First-principles data

ThRe2Si2 in I4/mmm was studied in r²SCAN, where its cell volume per atom equals 17.8 Å3/atom.